[r²SCAN] Zr2Ta3NbN2 (space group P4mm), +0.8% biaxial strain in the (001) plane: lattice constant a = 3.348 Å, lattice constant c = 11.08 Å, ρ = 11.32 g cm⁻³, average nearest-neighbour interatomic distance = 2.299 Å, d_min(Nb–first shell) = 2.808 Å, distance from Nb to its farthest first-shell neighbor = 2.883 Å